Computed values

formula  space group  method  remark  theoretical E_g [eV]
C19H13N5O2  Cc  HSE06  -  4.54
C₆H₉KO₈  P2₁  r²SCAN+rVV10  -  5.02
Ba₂Cu₂PtO₆  Cm  r²SCAN+U  -  0.73
Cu2Ga2Se7Cl8  C2/c  HSE06  -  2.68
TbRu₂CP  Cmcm  r2SCAN  4f levels left out  0.00
FrSb(AsO₄)₂  P3̄  HSE06  -  4.36
Y₃W₂N₆  I4/mmm  r2SCAN  -  0.00
TlCu₂MoCl₈  P1̄  HSE06  -  0.82